monoclinic zirconium(IV) oxide (P2$_{1}$/c, No. 14), lanthanum substitutional on zirconium paired with a titanium substitutional on zirconium (La$_\text{Zr}$–Ti$_\text{Zr}$), in its lowest form at each charge
functional: DD-r2SCAN
remark: the supercell may bias an open shell's anisotropy; not checked against measurements
lowest principal value of the defect elastic dipole, q = -2, Fermi energy at the valence-band maximum (expansion positive): 9.9 eV
middle eigenvalue of the elastic dipole tensor, charge state -2, E$_{F}$ at the valence band maximum (positive for lattice expansion): 14.1 eV
maximum eigenvalue of the elastic dipole tensor P$_{ij}$ for q = -2 and E$_{F}$ = E$_{VBM}$ (positive = expansive): 26.7 eV

inward diffusion of H at the N-terminated ε-TaN(10-11) surface, 1.2 H atoms/nm², from its most stable site on the surface to that up to 2.15 Å deep
functional: r2SCAN+rVV10 on rescaled rev-vdW-DF2 geometries
remark: not checked against measurements
ZPE-uncorrected overall barrier: 1.40 eV

Rh(111) (clean surface), Cl atom (bonded to W) of intact adsorbed WCl5, coverage 1.01 per nm²
functional: r2SCAN on r2SCAN+rVV10 geometries
remark: includes a rearrangement of the slab; may be in another magnetic state; at best metastable, as a reacted form is lower; a charge-transfer final state, so the main line may lie higher; may include a change of magnetic state
Bader charge of Cl with the core hole (hole charge included): 0.03 e
Bader electrons gained by the adsorbate upon core-hole creation (overestimates the charge transfer): 0.92

a-InGaZnO (In:Ga:Zn = 2:1:2), Zn atom (bonded to 4 O and 1 H; to 4 O without the defect; 1.90 Å from the defect) at interstitial H (charge -1; as H on metal; nearest metals In at 1.8 Å, Zn at 1.9 Å, Ga at 2.7 Å, Zn at 2.8 Å and In at 3.6 Å)
functional: LAK on r2SCAN geometries
remark: such values missed their lab check; a learned potential made the glass; usually not the lowest form at this charge; includes a lasting rearrangement of the glass
C_Q (e²qQ/h) of ⁶⁷Zn: 29.0 MHz

elementary step Si$_{3}$H$_{8}$* → SiH$_{3}$SiH$_{2}$* + SiH$_{3}$* over Si/Ti-terminated C54-TiSi$_{2}$(131) with lattice axes ordered a < b < c
functional: rev-vdW-DF2
remark: this method missed its lab check; it probably has a faster way to split; only an estimate, as no saddle converged
E$_{TS}$ − E$_{IS}$, with the adsorbed reactant as initial state: 0.11 eV
TS energy vs. gas-phase reactant: -2.12 eV

V_Si near the interface of 4H-SiC with SiO$_{2}$ on both polar c-plane faces, 0.7 Å into the 4H-SiC from interface 1, the Si face, (0001), of 4H-SiC against SiO2
functional: HSE06 hybrid DFT
remark: one site in one model; this method missed its lab check
position of the -2/-3 charge transition level relative to the valence-band maximum of 4H-SiC: 2.83 eV

N-atom adlayer on NiAl(100) (Al-terminated), 10.6 N atoms/nm²
functional: BEEF-vdW on rescaled rev-vdW-DF2 geometries
remark: the same calculation in rev-vdW-DF2 missed its lab check on pure metals; the clean slab may be magnetic
average adsorption energy per N atom relative to NH$_{3}$(g) − 3/2 H$_{2}$(g), negative if exothermic: -0.55 eV

a-InGaZnO (In:Ga:Zn = 2:3:1), Ga atom (bonded to 4 O at 1.82 to 1.91 Å) (the higher in coupling of 2 such), defect-free, quenched sample 7
functional: HSE06 on r2SCAN geometries
remark: such values missed their lab check; a learned potential made the glass; the sign means little, as η is near 1
⁷¹Ga quadrupolar coupling constant C_Q: 25.4 MHz

H$_{2}$O$_{2}$* → 2 OH* on O-precovered Mo(110) (10.7 O/nm²), 1.12 nm² cell
functional: harmonic transition-state theory on r2SCAN+rVV10//rev-vdW-DF2
remark: the same calculation in rev-vdW-DF2 missed its lab check on clean surfaces' barriers; the layer has a lower arrangement that the search missed; any barrier to entering the layer is left out; no saddle, as the path falls straight to the products
log10 of the reactive sticking probability at 300 °C, assuming no blocking by the layer: 0.0

amorphous Ga-Zn oxide (Ga:Zn = 5:1), O atom (bonded to 3 Ga; 3.11 Å from the defect) at an O vacancy (charge 0; the missing O was bonded to 3 Ga; nearest metals Ga at 1.5 Å, Ga at 1.6 Å, Ga at 2.2 Å, Ga at 3.1 Å and Zn at 3.5 Å)
functional: r2SCAN meta-GGA
remark: not checked against measurements; a learned potential made the glass; with the core hole its sign may differ
ΔE$_{B}$(O 1s, initial state) with respect to the pristine-film O average: 0.12 eV
change in the atom's initial-state O 1s binding energy on introducing the defect: 0.20 eV

the gas-phase protolysis Nb(CH3O)F4 + CH3OH → Nb(CH3O)2F3 + HF
functional: CCSD(T)//ωB97X-D3(BJ)
remark: the same calculation in ωB97M-V missed its lab check on transition metals' reaction enthalpies
enthalpy of reaction at 298 K: 6.9 kJ/mol

free-standing (111) slab of nonpolar orthorhombic (Pbcn) Hf$_{0.5}$Zr$_{0.5}$O$_{2}$ with 2 cation layers, indexed on a 4.9 × 5.7 × 5.2 Å cell, Hf and Zr in alternate planes, bare
functional: r2SCAN+rVV10
remark: not checked against measurements; it may have no barrier to the lower form; only metastable
in-plane surface stress τ in the direction of the 7.18 Å cell vector (positive in tension): 2.77 N/m
surface stress τ transverse to the 7.18 Å unit-cell edge (τ > 0 tensile): 2.54 N/m
shear surface stress abs(f$_{12}$) (axis 1 along the 7.18 Å lattice vector): 1.27 N/m

ZrO$_{2}$ (polar orthorhombic, No. 29) doped with Ge and Ce on 3.12% and 3.12% of the cation sites respectively, stress-free, one quasi-random Zr30GeCeO64 cell, single domain, axis 1 the long one and 3 along the polarization as counted from fluorite
functional: r2SCAN meta-GGA
remark: not checked against measurements
piezoelectric modulus e$_{33}$: -1.59 C/m²
piezoelectric modulus e$_{31}$: -2.09 C/m²
piezoelectric modulus e$_{32}$: -1.93 C/m²
piezoelectric modulus e$_{15}$: -0.31 C/m²
piezoelectric modulus e$_{24}$: 0.84 C/m²

orthorhombic antipolar HfO$_{2}$ (space group No. 61, Pbca) containing yttrium on 6.25% of its cation sites and charge-balancing oxygen vacancies on 1.56% of its O sites, clamped to the polar phase's (001) plane at -2% biaxial strain, in its own lowest orientation, one quasi-random Hf30Y2O63 cell
functional: r2SCAN+rVV10
remark: not checked against measurements
shortest cell edge in the pseudocubic setting: 4.934 Å
pseudocubic lattice parameter b$_{pc}$, with a$_{pc}$ ≤ b$_{pc}$ ≤ c$_{pc}$: 5.140 Å
longest edge of the pseudocubic cell: 5.249 Å

Nb$_{2}$O$_{5}$ in the amorphous state, one triplet O2 molecule, at one cell's bottleneck, in a ring of 7 Nb and 7 O atoms, centred 2.05 Å from the nearest atom of the undisturbed glass, closest contact O to O 2.31 Å
functional: PBE0-D3(BJ) on r2SCAN+rVV10 geometries
remark: not checked against measurements; a learned potential made the glass; bonds of the glass change; the search can miss sites where the gas takes an electron or reacts
activation energy for permeation, from the gas phase to the top of the easiest path through the glass: 1.66 eV
activation energy for diffusion, from the most stable site to the top of the easiest path through the glass: 1.82 eV

alpha-aluminum(III) oxide, carbon substitutional on aluminum paired with a magnesium substitutional on aluminum (C$_\text{Al}$–Mg$_\text{Al}$), charge +2, spin 1, about C1 symmetry, nucleus: O with 2 Al at 1.85 to 1.90 Å and 1 Mg at 1.97 Å, with the most spin
functional: HSE06 hybrid DFT
¹⁷O principal hyperfine coupling constant (smallest in magnitude): 35.4 MHz
¹⁷O principal hyperfine coupling constant (middle by magnitude): 38.4 MHz
¹⁷O A-tensor eigenvalue of largest magnitude: -149 MHz
A$_{iso}$^core(¹⁷O): 52.5 MHz

the aqueous cleavage of the Si-Si bond of SiF3-SiH2PH2 (a cluster model of phosphorus-doped silicon) by HF2⁻, 3 further explicit waters, etchant at 1 mol/L, associative path
functional: DLPNO-CCSD(T)/CBS//B3LYP-D4 plus ωB97M-V/SMD solvation
remark: this method missed its lab check
overall free-energy barrier ΔG‡ (25 °C, largest climb from the reactants or any earlier minimum): 59.7 kJ/mol
base-10 logarithm of the per-bond Eyring rate in s⁻¹ at 25 °C and an etchant concentration of 1 mol L⁻¹: 2.3

rutile SnO2 (P42/mnm), Ca on Sn's site, charge 0, spin 1, about C2v symmetry, nucleus: Sn with 6 O at 2.00 to 2.09 Å, 3.67 Å from the atom with the most spin, mean of 4 alike
functional: PBEsol on HSE06 geometries
remark: the isotropic part lacks core polarization
¹¹⁹Sn isotropic hyperfine parameter: 19.5 MHz
axial component b of the tin-119 hyperfine tensor (A∥ = A$_{iso}$ + 2b): -0.40 MHz

amorphous In-Ga-O with In:Ga = 2:1, O atom (neighbours In at 2.12 Å (which has 6 O), In at 2.15 Å (3 O), In at 2.19 Å (6 O); 3.67 Å from the defect) at an O vacancy (charge 0; the missing O was bonded to 4 In; nearest metals In at 1.8 Å, In at 2.1 Å, In at 2.3 Å, In at 2.7 Å and Ga at 3.7 Å)
functional: HSE06 on r2SCAN geometries
remark: such values missed their lab check; a learned potential made the glass; the sign means little, as η is near 1
¹⁷O QCC (C_Q): 3.45 MHz
asymmetry parameter of the nuclear quadrupole interaction: 0.92

ZrO$_{2}$:Er (Pca2₁, 6.25% cation-site substitution, 1.56% of O sites vacant for charge balance), (111) film at -2% biaxial strain, one quasi-random Zr30Er2O63 cell, uniform polarization reversal with oxygen crossing the cation planes, through Pbcm
functional: r2SCAN meta-GGA
remark: the same calculation in r2SCAN+rVV10 missed its lab check; real films switch at far lower fields
intrinsic coercive field from the maximum slope of the switching path, forward: 14.8 MV/cm
E$_{c}$,int from the path's maximum slope, backward direction: 13.7 MV/cm

antipolar orthorhombic (Pbca) Hf0.5Zr0.5O2 with Ca on 6.25% of the cation sites and compensating vacancies on 3.12% of the O sites, clamped to the polar phase's (001) plane at 0% biaxial strain, in its own lowest orientation, one quasi-random Hf15Zr15Ca2O62 cell
functional: r2SCAN+rVV10
volume per cation: 33.77 Å³
(σ$_{xx}$ + σ$_{yy}$)/2 with z along the plane normal, tensile positive: 1.4 GPa

β-Si$_{3}$N$_{4}$(0001) (NH$_{2}$: 6.0/nm², NH: 6.0/nm²), reaction N-H* + BMe3 → N-BMe2* + CH4 (first ligand exchange), 1.50 nm² cell
functional: r2SCAN+rVV10
ZPE correction to the activation energy relative to the adsorbed state: -0.10 eV
ZPE(TS) − ZPE(separated reactants): 0.01 eV
ΔZPE of adsorption prior to reaction: 0.11 eV
ZPE correction to the reaction energy from separated reactants to separated products: 0.03 eV

amorphous Ga-Zn-O with Ga:Zn = 1:1, O atom (bonded to 1 Ga and 3 Zn at 1.87 to 2.21 Å), defect-free, quenched sample 5
functional: HSE06 on r2SCAN geometries
remark: such values missed their lab check; a learned potential made the glass
¹⁷O QCC (C_Q): -3.26 MHz

a-HfO$_{2}$-coated WSe$_{2}$ monolayer, O atom (bonded to 1 Se at 1.72 Å and 1 Hf at 2.12 Å with an angle of 155°; 0.0 Å from the defect's centre; 0.3 Å into the amorphous HfO2 from the interface) at an O dangling bond (backed by one Hf) (charge +1; 0.3 Å into the amorphous HfO2 from the interface) in a stack
functional: HSE06 ΔSCF on HSE06+D3(BJ) geometries
remark: atoms' shifts narrowly missed their lab check; one small model of the interface; includes a wider rearrangement of the stack; atoms move off their sites
O 1s XPS peak shift toward higher binding energy from the average position inside the amorphous HfO$_{2}$ before the defect is introduced: 0.39 eV

rock-salt lead monoselenide, arsenic substitutional on lead (As$_\text{Pb}$)
functional: HSE06 + a hydrogenic model with r2SCAN's band mass
remark: spin-orbit coupling matters here, and is left out; this method missed its lab check
(+/0) donor level above the valence band: 0.72 eV
(+/0) donor level below the conduction band: 0.00 eV

MeOH adsorbed on fluorinated rutile GeO2(110), with 5.6 terminal F and 5.6 bridging F per nm², coverage 0.93 per nm², intact
functional: r2SCAN+rVV10
remark: the gap nearly closes, so it's sensitive to the cell and method
shortest O-H···F hydrogen bond length, from adsorbate H to acceptor F: 2.13 Å
maximum adsorption-induced O–H bond length change: 0.004 Å
maximum adsorption-induced C–O bond length change: 0.002 Å
maximum adsorption-induced C–H bond length change: -0.001 Å

Pd(111) (clean surface), surface Pd atom (bonded to H and 9 Pd; level with the adsorbate-free surface's top heavy atom; one of 3 alike) beside the adsorbed product of the step H2O → OH* + H* (H2O dissociates at a bond to H), coverage 0.95 per nm²
functional: r2SCAN+rVV10
remark: the product may have lower forms
bonded Pd–H distance: 1.80 Å
shortest Pd–Pd bond length: 2.71 Å
largest bonded Pd–Pd distance: 2.82 Å

elemental ruthenium (Fm$\bar{3}$m, No. 225), in tension along [110], other stresses relaxed
functional: r2SCAN meta-GGA
remark: past the first instability in r2SCAN
energy relative to the unstrained structure at 5% tensile strain: 46.1 meV/atom
energy relative to the unstrained structure at 7.5% tensile strain: 97.5 meV/atom
energy relative to the unstrained structure at 10% tensile strain: 162.1 meV/atom
energy relative to the unstrained structure at 12.5% tensile strain: 235.5 meV/atom
energy relative to the unstrained structure at 15% tensile strain: 313.2 meV/atom
energy relative to the unstrained structure at 17.5% tensile strain: 390.3 meV/atom

amorphous Ga-Zn oxide (Ga:Zn = 1:2), Ga atom (bonded to 4 O; 3.95 Å from the defect) at an O vacancy holding one H (charge -1; as H on metal; the missing O was bonded to 1 Ga and 3 Zn; nearest metals Zn at 1.3 Å, Ga at 1.7 Å, Zn at 2.0 Å, Zn at 2.1 Å and Zn at 3.2 Å)
functional: r2SCAN meta-GGA
remark: not checked against measurements; a learned potential made the glass; it may ionize in a larger cell; metals trap two of the electrons, and in HSE06 such forms are almost never as stable as charge +1; without the cell's charged background, about 0.2 eV higher per unit of positive charge; with the core hole its sign may differ
ΔE$_{B}$(Ga 1s, initial state) with respect to the pristine-film Ga average: 0.12 eV
change in the atom's initial-state Ga 1s binding energy on introducing the defect: -0.28 eV

zinc-blende GaAs (F-43m), Ga on As's site next to interstitial H, charge -1, atom: Ga with 1 H at 1.67 Å and 4 Ga at 2.35 to 3.00 Å, part of the defect
functional: PBEsol ΔSCF on r2SCAN geometries
remark: such values missed their lab check, which had only other elements; one k-point can split like atoms by about 0.3 eV
Ga 2p BE shift vs. pristine crystal: -1.24 eV

gaseous Te(OMe), name: methoxotellurium
functional: binary-encounter-Bethe (BEB) theory on G0W0 levels//ωB97X-D3(BJ)
remark: not checked against measurements
electron energy at the peak of the ionisation cross section: 65 eV

tetragonal P4mm PbTiO$_{3}$(001) slab between two Ru-terminated RuAl(001) contacts held at the same potential, 16 cation planes thick, ending in TiO2 below and PbO above, CsCl-type RuAl strained to fit the film, abrupt single-domain model
functional: TASK on r2SCAN+rVV10 geometries
remark: not checked against measurements; the electrode is strained by up to 8.0%; carriers spilled into the film in r2SCAN+rVV10, so barriers and fields reflect a pinned band edge, not the interface
ΔΦ$_{Bn}$ (mean of top and bottom interfaces, up minus down polarization): 0.71 eV